Simulation summary

TiY8 (I4/mmm, #139); LDA (remark: doubtful: it includes the strain energy of another functional's geometry); formation energy from the elements: 0.15 eV atom⁻¹